Computed values

CuFeBr4 (copper iron bromide) (I-4) was studied in r2SCAN+U+rVV10, where its distance to the next valence band of its spin equals 0.00 eV.

SrPtP (strontium platinum phosphide) (P213) was studied in r2SCAN, where its states at the Fermi level equals 0.23 per eV per atom.

Ca2(CN2)I2 (C2/m) was studied in HSE06, where its calculated least direct gap equals 4.99 eV, its calculated band gap with spin-orbit coupling equals 4.79 eV and its calculated least direct gap with spin-orbit coupling equals 4.81 eV.

C6H9AsO6 (R3c) was studied in HSE06, where its calculated least direct gap equals 6.40 eV and its calculated band gap with spin-orbit coupling equals 6.29 eV.

MnSnVF6 (manganese tin vanadium fluoride) (P-31c) was studied in r2SCAN+U, where its mean Bader basin volume (Mn) equals 10.1 Å³, its mean Bader basin volume (Sn) equals 20.2 Å³, its mean Bader basin volume (V) equals 10.5 Å³ and its mean Bader basin volume (F) equals 15.5 Å³.

Within r2SCAN, La2Pt3Ge4Si (P-4m2) is found to have a reflectance (450 nm) of 50 %, a reflectance (550 nm) of 52 %, a reflectance (633 nm) of 56 % and a reflectance (650 nm) of 57 %.

Within r2SCAN+U, Hg2VF8 (C2/m) is found to have a mean electron mass of 8.80 m_e.

Within r2SCAN, Sr2Ga3Si2 (strontium gallium silicide) (C2/m) is found to have a mean Bader basin volume (Sr) of 20.0 Å³, a mean Bader basin volume (Ga) of 24.7 Å³ and a mean Bader basin volume (Si) of 24.8 Å³.